First-principles data

| Formula | Space group | Case | Theory | Result | experiment |
|---|---|---|---|---|---|
| Ba3Ca2Bi3 | P6_3/mcm, no. 193 | face: (0 0 1) | a learned potential, on slabs that it relaxed and DFT didn't | mean surface energy of the equilibrium shape, from slabs that a learned potential relaxed and DFT didn't 0.52 J/m²; share of the equilibrium shape on its main form of face, from slabs that a learned potential relaxed and DFT didn't 46 %; flatness of the equilibrium shape, from slabs that a learned potential relaxed and DFT didn't 1; elongation of the equilibrium shape, from slabs that a learned potential relaxed and DFT didn't 1; sphericity of the equilibrium shape, from slabs that a learned potential relaxed and DFT didn't 0.94; share of the equilibrium shape on {001}, from slabs that a learned potential relaxed and DFT didn't 12 % | - |
| Th4Fe4AlSi3 | P4mm, no. 99 | (001) facet | RPBE | adsorption energy of N by RPBE -1.04 eV | - |
| Sr4CeO6 | R-3c, no. 167 | - | r²SCAN | shear modulus 32 GPa; Young's modulus 85 GPa | - |
| GaHfSe3 | R-3 | - | HSE | theoretical least direct gap 1.48 eV; theoretical band gap with spin-orbit coupling 1.18 eV | - |
| K13Sc24S40 | Cm, no. 8 | - | r2SCAN+rVV10 | net magnetic moment 0.00 μB per atom | - |
| Zr5TiN4 | Cm, no. 8 | hydrogen interstitial | r²SCAN | binding energy of one added H atom 0.58 eV; volume that one added H atom takes up 0.1 Å³; change of the cell's net moment with one H atom added 0.00 μB | - |
| Co3B | I-4 | - | r²SCAN | shear modulus 105 GPa; Young's modulus 275 GPa | Co3B (amorphous): Young's modulus 176.5 GPa (293 K) |
| Ag7NiAl8Te15I | P1, no. 1 | (100) facet, NM calculation | r²SCAN | surface energy 0.28 J/m² | - |